Simulation summary

In$_2$O$_7$Ti$_2$ [C2/m] | HSE06+BSE | ground-state direct-exciton binding energy: 0.608 eV | E$_X$ (lowest bright state): 4.276 eV | refractive index n at 589 nm with electron-hole interaction: 2.161